Relaxed structures from a DFT study of a Si dangling bond (backed by two Si and one O) near the interface of La-doped HfO2/SiO2 on Si(001)

They can include metastable forms and reference structures, such as a clean host or a free molecule. Learned potentials proposed many of the starting structures, and made any amorphous part.

A reaction's end (H4Hf29La4O128Si122, charge +1, net moment 1 μB), relaxed in r2SCAN:
287
Lattice="10.8885 0 0 0 10.8885 0 -0.2157 0.2866 38.3443" pbc="T T T"
Si 7.343 1.493 0.134
Si 6.425 6.594 0.302
Si 3.559 9.475 0.27
Si 1.645 7.006 0.443
Si 9.248 3.965 0.451
Si 4.289 4.344 0.495
Si 9.942 10.031 0.481
Si 0.683 0.954 0.587
Si 5.524 2.619 1.476
Si 5.322 8.32 1.498
Si 10.876 8.203 1.634
Si 8.008 5.503 1.688
Si 2.497 0.032 1.754
Si 8.249 0.086 1.783
Si 10.756 2.774 1.802
Si 2.777 5.521 1.844
Si 4.033 1.41 2.917
Si 6.73 9.589 2.939
Si 6.72 4.049 3.018
Si 9.442 6.871 2.969
Si 1.316 4.137 3.061
Si 4.09 6.979 3.086
Si 1.254 9.527 3.148
Si 9.442 1.479 3.23
Si 5.363 0.05 4.326
Si 8.085 8.226 4.34
Si 2.697 2.759 4.365
Si 5.4 5.495 4.37
Si 10.804 5.513 4.366
Si 10.814 0.049 4.481
Si 8.047 2.811 4.504
Si 2.669 8.225 4.471
Si 4.014 4.15 5.734
Si 6.771 6.844 5.741
Si 1.335 1.412 5.777
Si 6.684 1.395 5.772
Si 9.464 4.173 5.779
Si 1.283 6.841 5.765
Si 4.037 9.607 5.768
Si 9.423 9.567 5.763
Si 2.683 0.056 7.147
Si 5.347 2.785 7.118
Si 10.825 2.785 7.109
Si 2.644 5.477 7.113
Si 8.118 5.518 7.147
Si 5.39 8.211 7.095
Si 10.819 8.224 7.106
Si 8.073 10.928 7.114
Si 4.007 1.435 8.507
Si 9.445 1.41 8.46
Si 1.288 4.131 8.486
Si 6.736 4.129 8.474
Si 4.019 6.848 8.457
Si 9.486 6.881 8.488
Si 1.299 9.573 8.484
Si 6.727 9.576 8.48
Si -0.051 0.079 9.823
Si 5.393 0.079 9.839
Si 8.064 2.741 9.842
Si -0.052 5.511 9.839
Si 5.373 5.49 9.831
Si 2.665 8.193 9.84
Si 8.113 8.234 9.818
Si 2.616 2.763 9.857
Si 9.47 4.105 11.131
Si 4.001 4.11 11.183
Si 1.316 6.839 11.238
Si 6.79 6.833 11.16
Si 4.035 9.589 11.159
Si 9.446 9.634 11.154
Si 1.28 1.414 11.259
Si 6.696 1.421 11.284
Si 8.103 5.401 12.497
Si 5.486 8.283 12.465
Si 10.783 8.252 12.479
Si 5.24 2.76 12.647
Si 10.769 2.812 12.584
Si 2.629 5.375 12.602
Si 2.716 10.932 12.567
Si 8.135 10.969 12.594
Si 4.244 6.709 13.661
Si 9.479 6.8 13.764
Si 1.167 9.713 13.826
Si 6.682 4.119 13.916
Si 9.391 1.522 14.001
Si 6.793 9.599 13.952
Si 3.891 1.397 14.125
Si 1.285 4.012 14.068
H 3.443 7.905 14.327
Si 0.253 0.512 15.138
Si 0.218 5.795 15.124
Si 7.973 7.921 15.12
Si 5.674 5.777 15.235
Si 5.613 0.265 15.288
Si 2.206 8.249 15.265
Si 7.745 2.602 15.354
Si 1.973 2.165 15.462
O 1.431 6.871 15.47
O 6.819 6.876 15.668
O 6.685 1.413 15.781
O 8.914 8.377 16.373
H 10.756 10.83 16.446
O 10.515 5.46 16.589
O 3.041 8.616 16.578
O 5.043 10.374 16.606
O 8.205 3.408 16.693
O 2.004 2.386 17.115
Si 3.788 9.791 17.429
O 2.695 10.908 17.704
Si 8.914 8.32 17.986
Si 8.129 3.961 18.222
Si 10.529 5.63 18.185
Si 1.913 1.288 18.357
O 7.23 5.306 18.352
O 7.423 7.967 18.48
O 9.437 9.749 18.47
O 0.375 0.815 18.619
O 9.889 7.108 18.573
O 9.621 4.399 18.7
O 1.116 5.597 18.83
O 4.32 9.135 18.789
O 7.51 2.791 19.117
O 5.192 6.697 19.107
Si 6.814 6.63 19.21
Si 10.323 10.682 19.473
O 2.581 1.721 19.747
Si 4.281 7.845 19.799
O 5.741 0.961 19.915
Si 2.059 5.771 20.145
O 2.807 7.217 20.064
O 3.228 4.661 20.177
O 0.362 9.566 20.243
Si 6.574 2.268 20.327
O 9.399 0.584 20.493
O 5.595 3.542 20.715
O 7.308 6.683 20.739
O 2.913 9.875 20.876
O 5.132 8.469 21.048
Hf 4.779 10.606 21.13
O 0.578 3.098 21.251
Si 4.285 4.285 21.354
O 1.061 5.654 21.441
O 9.484 5.006 21.533
La 9.946 7.411 21.512
Si 1.444 9.773 21.487
O 8.483 9.192 21.648
Hf 2.114 1.965 21.706
O 7.476 2.086 21.665
Si 0.02 4.404 21.974
O 4.96 5.554 22.097
O 1.103 0.294 22.229
Hf 8.395 0.277 22.18
Hf 6.811 8.295 22.346
O 3.934 0.957 22.355
O 3.455 3.428 22.435
O 1.109 8.533 22.419
O 6.336 10.41 22.42
La 7.36 4.58 22.54
O 7.869 6.807 23.148
O 9.666 0.543 23.607
O -0.073 4.128 23.553
O 2.683 6.809 23.658
O 10.243 7.429 23.778
O 5.317 8.127 23.84
O 1.953 1.994 23.939
Hf 4.518 6.362 23.934
O 5.784 2.611 24.08
Hf 4.005 1.79 24.24
O 7.592 9.118 24.342
Hf 1.195 7.846 24.433
O 6.248 5.187 24.493
Hf 0.507 0.799 24.613
O 1.386 9.888 24.941
Hf 8.664 7.484 24.993
O 4.191 10.826 25.009
Hf 5.883 9.736 25.263
O 0.843 5.999 25.412
Hf 10.717 4.284 25.531
O 9.019 5.495 25.591
O 10.384 2.16 25.761
Hf 5.991 3.701 25.806
O 4.193 5.827 25.86
O 4.21 2.694 26.189
O 2.265 7.907 26.298
O 9.857 8.474 26.265
O 7.701 2.992 26.414
O 4.811 8.676 26.565
Hf 2.783 9.858 26.564
O 6.676 10.905 26.65
O 1.897 0.877 26.663
O 1.534 3.971 26.817
Hf 2.329 5.91 26.793
O 7.431 7.407 26.825
O 6.324 5.051 27.379
Hf 5.398 6.869 27.36
Hf 9.153 1.986 27.453
O 9.881 4.097 27.54
Hf 8.31 5.461 27.553
O 9.677 10.915 27.743
Hf 3.168 1.989 27.817
O 4.056 10.898 27.94
Hf 9 8.802 28.01
O 3.8 5.952 28.295
O 1.075 6.129 28.398
O 1.71 9.567 28.401
Hf 6.137 0.357 28.53
O 9.24 6.819 28.701
O -0.152 2.141 28.818
Hf 0.667 4.056 28.819
O 7.603 1.789 28.948
O 5.024 2.134 29.047
O 7.406 9.62 29.034
O 2.51 3.39 29.162
Hf 0.339 11.057 29.172
O 5.77 7.242 29.296
O 8.04 4.647 29.436
O 10.339 9.166 29.5
O 2.255 0.925 29.563
Hf 1.137 7.731 29.695
O 3.2 8.019 29.802
Hf 3.238 10.038 29.962
Hf 6.697 3.304 30.138
O 5.242 10.226 30.144
Hf 4.122 6.179 30.244
O 5.102 4.442 30.526
Hf 6.457 8.642 30.634
O -0.06 4.646 30.663
O 2.164 5.802 30.838
Hf 9.078 5.902 30.82
O 8.093 7.624 30.901
O -0.174 7.153 31.032
La 3.582 2.352 31.146
O -0.09 0.533 31.179
O 1.492 9.257 31.18
O 6.106 2.014 31.652
O 1.181 2.912 31.748
O 5.099 7.448 31.744
O 7.85 4.279 31.849
Si 1.337 4.692 31.804
O 3.344 10.895 31.856
La 9.756 8.973 31.994
Si 0.052 1.799 32.185
O 9.442 2.35 32.3
O 2.946 4.321 32.538
O 7.235 9.605 32.455
O 9.251 6.553 32.936
Hf 2.281 9.697 33.049
Si 8.479 3.397 33.064
O 0.661 5.243 33.158
Si 6.027 1.975 33.277
Si 4.62 7.446 33.311
O 3.085 7.931 33.352
O 4.819 3.047 33.618
O 0.531 1.341 33.692
O 4.795 5.875 33.749
O 5.761 0.471 33.813
Si 3.977 4.463 33.776
O 7.381 2.561 33.91
Si 10.141 5.616 33.872
O 0.298 9.732 33.87
Si 6.464 9.871 33.866
O 9.322 4.235 34.138
O 5.487 8.577 34.097
O 3.064 10.658 34.611
Si 0.05 11.09 34.77
O 3.252 4.457 35.194
O 7.397 9.886 35.208
O 9.429 0.54 35.259
O 10.505 6.199 35.331
Si 2.625 0.403 35.999
O 2.758 2.02 36.02
O 1.003 11.003 36.079
Si 8.246 10.817 36.221
Si 2.495 3.579 36.301
O 0.944 4.055 36.315
Si 0.096 5.405 36.648
O 7.252 0.973 37.019
O 3.478 10.639 37.233
H 6.852 7.398 37.413
O 9.04 9.954 37.355
O 9.694 4.988 37.514
O 0.976 6.462 37.478
H 0.828 1.807 37.625
O 3.139 3.934 37.724
O 8.022 3.112 38.2
O 5.093 5.745 38.187
O 2.42 8.467 38.224

A reaction's end (H4Hf29La4O128Si122, charge +1, net moment 1 μB), relaxed in r2SCAN:
287
Lattice="10.8885 0 0 0 10.8885 0 -0.2157 0.2866 38.3443" pbc="T T T"
Si 7.335 1.501 0.132
Si 6.412 6.606 0.305
Si 3.548 9.483 0.271
Si 9.239 3.976 0.45
Si 1.634 7.014 0.443
Si 4.278 4.353 0.498
Si 9.932 10.039 0.483
Si 0.671 0.964 0.586
Si 5.513 2.626 1.474
Si 5.308 8.33 1.503
Si 10.866 8.212 1.635
Si 7.999 5.514 1.686
Si 2.486 0.042 1.753
Si 8.238 0.095 1.784
Si 10.743 2.783 1.804
Si 2.765 5.53 1.846
Si 4.021 1.419 2.917
Si 6.718 9.6 2.942
Si 6.708 4.06 3.015
Si 9.43 6.882 2.971
Si 1.303 4.147 3.063
Si 4.074 6.988 3.09
Si 1.243 9.538 3.148
Si 9.429 1.488 3.232
Si 5.349 0.06 4.329
Si 8.073 8.238 4.342
Si 2.685 2.768 4.365
Si 5.39 5.506 4.37
Si 10.791 5.525 4.367
Si 10.802 0.057 4.482
Si 8.031 2.822 4.502
Si 2.652 8.235 4.475
Si 4.002 4.162 5.732
Si 6.759 6.857 5.743
Si 1.324 1.42 5.777
Si 6.668 1.408 5.773
Si 9.447 4.186 5.776
Si 1.264 6.856 5.772
Si 4.024 9.614 5.771
Si 9.411 9.577 5.768
Si 2.668 0.06 7.149
Si 8.059 0.053 7.113
Si 5.332 2.798 7.121
Si 10.806 2.795 7.098
Si 2.634 5.491 7.109
Si 8.11 5.535 7.149
Si 5.377 8.22 7.101
Si 10.797 8.235 7.123
Si 3.991 1.443 8.505
Si 9.434 1.42 8.457
Si 1.264 4.149 8.464
Si 6.722 4.151 8.471
Si 4.003 6.858 8.466
Si 9.462 6.893 8.512
Si 1.288 9.582 8.496
Si 6.721 9.586 8.481
Si 5.376 0.08 9.836
Si 10.815 0.089 9.828
Si 2.569 2.764 9.828
Si 8.066 2.776 9.83
Si -0.049 5.527 9.842
Si 5.364 5.503 9.841
Si 8.08 8.244 9.849
Si 2.651 8.198 9.855
Si 3.933 4.131 11.143
Si 9.477 4.121 11.134
Si 6.718 6.882 11.207
Si 4.029 9.594 11.169
Si 9.444 9.633 11.17
Si 1.248 1.436 11.258
Si 6.732 1.416 11.257
Si 1.318 6.831 11.264
Si 5.048 2.569 12.487
Si 8.145 5.487 12.458
Si 10.81 8.28 12.5
Si 2.67 10.926 12.533
Si 10.764 2.837 12.609
Si 2.667 5.398 12.645
Si 5.393 8.281 12.564
Si 8.136 10.975 12.605
H 5.617 3.824 13.364
Si 9.485 6.85 13.795
Si 4.053 6.863 13.876
Si 1.283 9.624 13.873
Si 9.431 1.484 14.01
Si 6.772 9.634 13.955
Si 3.832 1.354 14.138
Si 1.28 4.051 14.087
Si 6.92 4.341 14.096
Si 0.295 0.436 15.133
Si 2.482 8.047 15.128
Si 7.967 7.99 15.142
Si 0.226 5.845 15.166
Si 5.604 0.291 15.296
Si 5.649 5.893 15.314
Si 7.816 2.576 15.381
Si 1.936 2.167 15.464
O 1.355 6.955 15.579
O 6.65 1.484 15.735
O 6.768 7.028 15.733
O 8.932 8.421 16.383
O 3.196 8.593 16.48
H 10.761 10.822 16.456
O 10.475 5.429 16.593
O 8.265 3.365 16.728
O 5.057 10.476 16.656
O 2.02 2.353 17.115
Si 3.8 9.774 17.397
O 2.646 10.837 17.681
Si 8.933 8.329 17.995
Si 8.16 3.956 18.248
Si 10.541 5.633 18.185
Si 1.919 1.242 18.348
O 7.251 5.299 18.331
O 7.446 7.96 18.486
O 9.431 9.759 18.497
O 0.37 0.818 18.628
O 9.913 7.116 18.571
O 9.64 4.412 18.738
O 1.139 5.592 18.805
O 4.325 9.139 18.777
O 7.534 2.794 19.144
O 5.209 6.692 19.084
Si 6.831 6.619 19.2
Si 10.33 10.683 19.492
O 2.603 1.669 19.735
Si 4.297 7.841 19.774
O 5.759 0.956 19.912
O 2.827 7.207 20.048
Si 2.075 5.765 20.125
O 3.239 4.648 20.168
O 0.371 9.562 20.249
Si 6.586 2.26 20.34
O 9.414 0.586 20.518
O 5.606 3.536 20.72
O 7.318 6.657 20.731
O 2.924 9.853 20.891
O 5.151 8.46 21.025
Hf 4.787 10.595 21.115
O 0.598 3.092 21.242
Si 4.291 4.279 21.351
O 1.07 5.651 21.418
La 9.951 7.399 21.512
Si 1.452 9.761 21.494
O 9.498 4.991 21.563
O 8.486 9.182 21.645
Hf 2.127 1.948 21.693
O 7.479 2.075 21.682
Si 0.046 4.397 21.974
O 4.959 5.55 22.096
O 1.113 0.286 22.232
Hf 8.398 0.264 22.193
O 3.95 0.953 22.344
Hf 6.813 8.286 22.338
O 3.46 3.418 22.429
O 1.111 8.522 22.425
O 6.335 10.398 22.418
La 7.362 4.572 22.545
O 7.869 6.801 23.144
O 9.674 0.531 23.616
O -0.013 4.128 23.556
O 2.676 6.795 23.672
O 10.244 7.419 23.777
O 5.315 8.124 23.831
O 1.967 1.982 23.933
Hf 4.516 6.359 23.932
O 5.794 2.617 24.077
Hf 4.015 1.788 24.227
O 7.595 9.113 24.336
Hf 1.191 7.844 24.44
O 6.248 5.191 24.495
Hf 0.517 0.797 24.614
O 1.391 9.884 24.943
Hf 8.664 7.477 24.988
O 4.192 10.826 25.003
Hf 5.885 9.736 25.252
O 0.832 6.01 25.433
Hf 10.726 4.283 25.528
O 9.018 5.484 25.58
O 10.388 2.161 25.758
Hf 5.991 3.703 25.806
O 4.198 5.824 25.862
O 4.212 2.69 26.181
O 2.274 7.907 26.302
O 9.86 8.469 26.259
O 7.703 2.996 26.418
O 4.82 8.676 26.558
Hf 2.789 9.858 26.561
O 6.677 10.905 26.64
O 1.895 0.875 26.664
O 1.542 3.969 26.814
Hf 2.335 5.91 26.793
O 7.436 7.401 26.822
Hf 9.158 1.987 27.449
O 6.325 5.05 27.382
Hf 5.403 6.869 27.357
O 9.888 4.097 27.537
Hf 8.313 5.456 27.547
O 9.682 10.914 27.738
Hf 3.169 1.99 27.81
O 4.059 10.9 27.936
Hf 9.004 8.799 28.004
O 3.804 5.955 28.295
O 1.082 6.127 28.401
O 1.715 9.567 28.4
Hf 6.141 0.358 28.521
O 9.243 6.815 28.697
O -0.149 2.14 28.816
Hf 0.67 4.056 28.818
O 7.606 1.786 28.945
O 5.029 2.136 29.04
O 7.408 9.619 29.025
O 2.514 3.391 29.158
Hf 0.343 11.057 29.166
O 5.774 7.244 29.294
O 8.045 4.644 29.432
O 10.342 9.165 29.495
O 2.259 0.926 29.56
Hf 1.141 7.733 29.691
O 3.203 8.021 29.804
Hf 3.243 10.041 29.96
Hf 6.698 3.303 30.131
O 5.247 10.229 30.138
Hf 4.127 6.181 30.243
O 5.103 4.442 30.525
Hf 6.461 8.645 30.629
O -0.057 4.648 30.661
O 2.171 5.801 30.84
Hf 9.081 5.903 30.812
O 8.098 7.628 30.895
O -0.17 7.153 31.028
La 3.584 2.354 31.14
O -0.087 0.534 31.175
O 1.494 9.258 31.18
O 6.106 2.017 31.648
O 1.183 2.913 31.744
O 5.104 7.452 31.743
O 7.85 4.283 31.844
Si 1.34 4.693 31.803
O 3.347 10.896 31.854
La 9.76 8.975 31.988
Si 0.053 1.801 32.18
O 9.443 2.354 32.291
O 2.944 4.316 32.543
O 7.238 9.607 32.454
O 9.252 6.555 32.93
Hf 2.283 9.701 33.046
Si 8.481 3.4 33.057
O 0.663 5.245 33.157
Si 6.029 1.978 33.273
Si 4.622 7.449 33.308
O 3.088 7.935 33.35
O 4.824 3.05 33.619
O 0.527 1.346 33.69
O 4.796 5.878 33.746
O 5.762 0.473 33.809
Si 3.979 4.464 33.776
O 7.385 2.561 33.904
Si 10.141 5.619 33.867
O 0.298 9.736 33.869
Si 6.465 9.874 33.862
O 9.324 4.236 34.133
O 5.489 8.58 34.096
O 3.062 10.666 34.61
Si 0.048 11.094 34.767
O 3.258 4.461 35.197
O 7.393 9.891 35.208
O 9.427 0.543 35.259
O 10.498 6.204 35.327
Si 2.621 0.41 35.997
O 2.754 2.026 36.025
O 1 11.009 36.078
Si 8.242 10.823 36.219
Si 2.492 3.586 36.3
O 0.942 4.065 36.309
Si 0.089 5.412 36.643
O 7.249 0.982 37.018
O 3.473 10.645 37.234
H 6.836 7.413 37.416
O 9.032 9.961 37.357
O 9.689 4.991 37.511
O 0.963 6.472 37.478
H 0.809 1.819 37.623
O 3.128 3.944 37.727
O 8.01 3.124 38.202
O 5.081 5.755 38.191
O 2.408 8.476 38.227

A reaction's end (H4Hf29La4O128Si122, charge +1, net moment 1 μB), relaxed in r2SCAN:
287
Lattice="10.8885 0 0 0 10.8885 0 -0.2157 0.2866 38.3443" pbc="T T T"
Si 7.338 1.512 0.131
Si 6.415 6.617 0.301
Si 3.552 9.493 0.27
Si 1.637 7.026 0.44
Si 9.241 3.985 0.45
Si 4.281 4.364 0.495
Si 9.934 10.05 0.482
Si 0.672 0.975 0.584
Si 5.517 2.64 1.474
Si 5.312 8.341 1.501
Si 10.869 8.223 1.634
Si 2.489 0.055 1.749
Si 8 5.526 1.683
Si 8.241 0.107 1.784
Si 10.747 2.794 1.803
Si 2.768 5.541 1.844
Si 4.025 1.432 2.914
Si 6.721 9.611 2.941
Si 6.713 4.074 3.013
Si 9.432 6.893 2.967
Si 1.306 4.159 3.062
Si 4.078 7 3.088
Si 1.247 9.55 3.144
Si 9.433 1.5 3.231
Si 5.353 0.074 4.326
Si 8.076 8.249 4.339
Si 2.69 2.781 4.364
Si 5.393 5.517 4.368
Si 10.794 5.537 4.366
Si 10.808 0.069 4.479
Si 8.037 2.838 4.501
Si 2.657 8.249 4.472
Si 4.007 4.174 5.732
Si 6.763 6.866 5.74
Si 1.33 1.431 5.776
Si 6.672 1.426 5.768
Si 9.456 4.197 5.779
Si 1.267 6.87 5.768
Si 4.027 9.63 5.768
Si 9.416 9.589 5.762
Si 8.068 0.072 7.101
Si 5.335 2.81 7.122
Si 10.82 2.808 7.103
Si 2.636 5.506 7.105
Si 8.11 5.542 7.148
Si 5.383 8.235 7.093
Si 10.802 8.248 7.119
Si 2.674 0.075 7.152
Si 9.442 1.431 8.454
Si 3.998 1.455 8.512
Si 1.285 4.156 8.472
Si 6.726 4.158 8.476
Si 4.005 6.876 8.455
Si 9.467 6.901 8.504
Si 1.29 9.595 8.495
Si 6.726 9.61 8.463
Si 5.393 0.093 9.834
Si 10.826 0.108 9.832
Si 8.063 2.765 9.831
Si -0.045 5.531 9.834
Si 5.359 5.521 9.83
Si 8.091 8.277 9.821
Si 2.602 2.789 9.852
Si 2.654 8.213 9.851
Si 9.469 4.126 11.118
Si 3.978 4.143 11.175
Si 6.716 6.924 11.159
Si 4.029 9.621 11.16
Si 9.452 9.644 11.165
Si 6.71 1.434 11.27
Si 1.26 1.455 11.265
Si 1.316 6.84 11.25
Si 8.13 5.522 12.401
Si 5.38 8.289 12.544
Si 10.814 8.283 12.492
Si 2.704 10.967 12.544
Si 5.22 2.747 12.604
Si 10.763 2.861 12.613
Si 2.659 5.407 12.628
Si 8.114 10.958 12.599
Si 6.538 4.356 13.669
Si 9.488 6.837 13.769
Si 1.321 9.619 13.844
Si 4.029 6.878 13.862
Si 9.498 1.406 13.989
Si 6.763 9.602 13.961
Si 3.893 1.416 14.118
Si 1.294 4.05 14.091
H 7.561 3.485 14.491
Si 0.368 0.411 15.132
Si 7.96 7.933 15.121
Si 2.469 8.044 15.127
Si 0.219 5.836 15.157
Si 5.624 5.831 15.215
Si 5.594 0.267 15.292
Si 1.984 2.166 15.463
Si 7.981 2.348 15.542
O 1.331 6.961 15.575
O 6.803 6.889 15.667
O 6.681 1.432 15.781
O 8.9 8.386 16.375
H -0.092 10.805 16.447
O 3.172 8.579 16.491
O 10.465 5.416 16.587
O 5.038 10.457 16.65
O 8.277 3.328 16.771
O 2.024 2.349 17.119
Si 3.784 9.76 17.399
O 2.635 10.826 17.691
Si 8.923 8.313 17.985
Si 10.547 5.63 18.177
Si 1.91 1.237 18.349
Si 8.169 3.949 18.292
O 7.25 5.279 18.349
O 7.438 7.942 18.485
O 9.425 9.747 18.477
O 0.357 0.813 18.624
O 9.911 7.107 18.564
O 9.653 4.409 18.75
O 1.145 5.587 18.792
O 4.321 9.127 18.777
O 5.203 6.679 19.088
O 7.547 2.78 19.177
Si 6.823 6.607 19.208
Si 10.32 10.669 19.483
O 2.591 1.661 19.738
Si 4.291 7.831 19.775
O 5.757 0.947 19.918
O 2.822 7.197 20.049
Si 2.071 5.754 20.121
O 3.236 4.639 20.172
O 0.363 9.55 20.24
Si 6.581 2.247 20.363
O 9.397 0.566 20.51
O 5.602 3.525 20.732
O 7.311 6.648 20.738
O 2.917 9.841 20.889
O 5.144 8.448 21.027
Hf 4.779 10.584 21.117
O 0.585 3.077 21.244
Si 4.285 4.268 21.359
O 1.058 5.637 21.407
La 9.942 7.384 21.515
Si 1.443 9.749 21.487
O 9.485 4.975 21.57
O 8.479 9.167 21.647
Hf 2.116 1.936 21.695
O 7.472 2.059 21.704
Si 0.037 4.385 21.974
O 4.954 5.538 22.107
Hf 8.396 0.247 22.197
O 1.104 0.273 22.223
O 3.944 0.944 22.344
Hf 6.804 8.275 22.342
O 3.449 3.408 22.433
O 1.101 8.51 22.42
O 6.329 10.387 22.418
La 7.354 4.56 22.567
O 7.862 6.793 23.15
O 9.672 0.518 23.62
O -0.012 4.124 23.558
O 2.668 6.785 23.67
O 10.236 7.415 23.78
O 5.306 8.117 23.834
O 1.957 1.969 23.933
Hf 4.508 6.353 23.939
O 5.782 2.626 24.078
Hf 4.007 1.785 24.226
O 7.587 9.109 24.337
Hf 1.185 7.837 24.439
O 6.243 5.193 24.509
Hf 0.51 0.79 24.625
O 1.386 9.876 24.942
Hf 8.657 7.474 24.992
O 4.187 10.823 25.003
Hf 5.877 9.731 25.254
O 0.824 6.007 25.437
Hf 10.719 4.28 25.53
O 9.011 5.48 25.582
O 10.377 2.158 25.759
Hf 5.977 3.702 25.816
O 4.189 5.813 25.867
O 4.2 2.683 26.182
O 2.269 7.901 26.301
O 9.85 8.469 26.263
O 7.69 2.993 26.419
O 4.81 8.671 26.56
Hf 2.781 9.852 26.563
O 6.668 10.902 26.64
O 1.883 0.869 26.661
O 1.532 3.965 26.816
Hf 2.325 5.905 26.798
O 7.427 7.397 26.824
O 6.317 5.047 27.391
Hf 5.394 6.866 27.363
Hf 9.148 1.984 27.452
O 9.879 4.093 27.538
Hf 8.306 5.454 27.55
O 9.673 10.912 27.74
Hf 3.157 1.987 27.812
O 4.049 10.897 27.935
Hf 8.996 8.797 28.009
O 3.796 5.955 28.3
O 1.072 6.124 28.404
O 1.706 9.564 28.4
Hf 6.131 0.357 28.522
O 9.235 6.813 28.699
O -0.159 2.138 28.818
Hf 0.659 4.053 28.821
O 7.596 1.785 28.945
O 5.018 2.134 29.039
O 7.4 9.619 29.026
O 2.505 3.39 29.159
Hf 0.333 11.054 29.169
O 5.767 7.244 29.297
O 8.041 4.642 29.435
O 10.334 9.163 29.499
O 2.25 0.924 29.559
Hf 1.135 7.73 29.696
O 3.197 8.021 29.803
Hf 3.234 10.039 29.961
Hf 6.692 3.303 30.133
O 5.239 10.229 30.139
Hf 4.12 6.181 30.248
O 5.097 4.443 30.524
Hf 6.454 8.646 30.632
O -0.064 4.648 30.663
O 2.162 5.806 30.841
Hf 9.073 5.903 30.816
O 8.091 7.628 30.896
O 10.71 7.153 31.031
La 3.578 2.354 31.142
O -0.095 0.534 31.177
O 1.488 9.258 31.181
O 6.1 2.017 31.648
O 1.178 2.913 31.743
O 5.096 7.456 31.744
O 7.844 4.283 31.847
Si 1.334 4.694 31.805
O 3.34 10.898 31.853
La 9.753 8.973 31.995
Si 0.048 1.801 32.181
O 9.439 2.356 32.295
O 2.94 4.321 32.539
O 7.232 9.608 32.455
O 9.246 6.556 32.933
Hf 2.277 9.704 33.05
Si 8.475 3.401 33.06
O 0.655 5.244 33.157
Si 6.022 1.978 33.273
Si 4.617 7.452 33.311
O 3.083 7.939 33.354
O 4.817 3.051 33.616
O 0.526 1.346 33.689
O 4.792 5.88 33.744
O 5.755 0.474 33.808
Si 3.974 4.467 33.775
O 7.378 2.562 33.905
Si 10.135 5.62 33.87
O 0.294 9.738 33.872
Si 6.461 9.876 33.865
O 9.316 4.239 34.136
O 5.486 8.581 34.098
O 3.058 10.672 34.608
Si 0.046 11.097 34.769
O 3.251 4.466 35.194
O 7.391 9.898 35.208
O 9.425 0.549 35.257
O 10.498 6.209 35.327
Si 2.62 0.416 35.997
O 2.75 2.033 36.022
O 0.998 11.013 36.079
Si 8.24 10.831 36.22
Si 2.49 3.593 36.301
O 0.94 4.072 36.313
Si 0.091 5.421 36.646
O 7.248 0.991 37.016
O 3.476 10.653 37.23
H 6.837 7.425 37.411
O 9.032 9.97 37.357
O 9.69 5.004 37.514
O 0.968 6.482 37.474
H 0.807 1.828 37.62
O 3.132 3.951 37.725
O 8.015 3.132 38.198
O 5.082 5.768 38.186
O 2.413 8.486 38.224
